{"formula": "Cu4 La1 Pd8", "sg": "C2/m", "case": "neutral interstitial Pd, 26-atom cell, from the pure elements", "xc": "r2SCAN", "ΔEf [eV]": 2.1}
{"formula": "Al2 As7 Ga5", "sg": "Imm2", "case": "neutral Al-site vacancy, 28-atom cell, from the pure elements", "xc": "PBEsol", "remark": "doubtful", "ΔEf [eV]": 3.5}
{"formula": "Cu1 Mg4 Pt5", "sg": "P4/mmm", "case": "neutral Mg-site vacancy (site 1 of 2), 40-atom cell, from the pure elements", "xc": "SOGGA", "remark": "doubtful: it includes the strain energy of another functional's geometry", "ΔEf [eV]": 3.1}
{"formula": "Al1 Ga1 P1 Sb1", "sg": "P3m1", "case": "neutral Sb-on-P antisite defect (site 1 of 3), 48-atom cell, from the pure elements", "xc": "LDA", "remark": "doubtful: it includes the strain energy of another functional's geometry", "ΔEf [eV]": 0.3}
{"formula": "VB", "sg": "Pnma", "case": "neutral N interstitial, 32-atom cell, V-rich", "xc": "PBEsol", "ΔEf [eV]": 1.9}
{"formula": "AlB2PAs2", "sg": "Imm2", "case": "neutral As vacancy, 30-atom cell, from the pure elements", "xc": "PET-OMat-S+D3(BJ) (machine-learned potential)", "ΔEf [eV]": 4.4}
{"formula": "Ba2 Ir2 Si1 Sn1", "sg": "P4mm", "case": "neutral Ir-site vacancy, 24-atom cell, from the pure elements", "xc": "vdW-DF-C09", "remark": "doubtful: it includes the strain energy of another functional's geometry", "ΔEf [eV]": 1.0}
{"formula": "Cs4TeHI", "sg": "I4mm", "case": "neutral Te-on-I antisite, 35-atom cell, from the pure elements", "xc": "SevenNet-l3i5 (machine-learned potential)", "ΔEf [eV]": 1.5}
{"formula": "Al1 Co1 Pd1 Sc1", "sg": "F-43m", "case": "neutral Co-on-Al antisite defect, 32-atom cell, from the pure elements", "xc": "MACE-MPA-0 (machine-learned potential)", "ΔEf [eV]": 2.1}
{"formula": "Hf3 N8 Ta1 Zr3", "sg": "R-3m", "case": "neutral N-site vacancy (5-fold site), 30-atom cell, from the pure elements", "xc": "r2SCAN", "ΔEf [eV]": 3.5}
{"formula": "As3 Bi1", "sg": "R-3m", "case": "neutral Bi-site vacancy, 32-atom cell, As-rich", "xc": "SevenNet-l3i5 (machine-learned potential)", "ΔEf [eV]": 0.7}
{"formula": "Cd1 Pb2 Se4 Sn1", "sg": "R-3m", "case": "neutral Pb-site vacancy, 32-atom cell, from the pure elements", "xc": "r2SCAN", "ΔEf [eV]": 1.5}
{"formula": "C3 N1 S3 Sc8", "sg": "R-3m", "case": "neutral interstitial S, 30-atom cell, from the pure elements", "xc": "SevenNet-0 (machine-learned potential)", "ΔEf [eV]": -4.0}
{"formula": "K1 Na1 Pd1 S2", "sg": "Cmc2_1", "case": "neutral Na-site vacancy, 50-atom cell, from the pure elements", "xc": "r2SCAN+D3(BJ)", "ΔEf [eV]": 2.8}
{"formula": "Cl1 Cu1 In2 Se3", "sg": "P1", "case": "neutral In-site vacancy (site 2 of 2), 35-atom cell, from the pure elements", "xc": "HSE06", "remark": "doubtful: it includes the strain energy of another functional's geometry", "ΔEf [eV]": 2.8}
{"formula": "Ge7 Sn1", "sg": "P-4m2", "case": "neutral Ge-site vacancy (site 3 of 4), 32-atom cell, Ge-rich", "xc": "HSE06", "remark": "doubtful: it includes the strain energy of another functional's geometry", "ΔEf [eV]": 3.0}